Calculated properties

crystal & symmetry & case & functional & E$_{vac}$ − E$_F$ [eV] \\
\hline
PuIn & P4/mmm & (110) surface, 13.2 Å film & DFT-PBEsol & 3.71 \\
B19 IrW(001) surface & - & 19.2 Å thick & DFT (LDA) & 5.39 \\